O₂Ru (P4₂/mnm), F bound to the O vacancy | RPBE on rescaled r2SCAN geometries (remark: not checked against measurements; run without spin, though r2SCAN would give the crystal moments) | log₁₀ cv for 50% F trapping at 100 °C (cv in vacancies per host atom): -81.0 | log₁₀ cv for 50% F trapping at 400 °C (cv in vacancies per host atom): -44.6 | log₁₀ cv for 50% F trapping at 800 °C (cv in vacancies per host atom): -27.8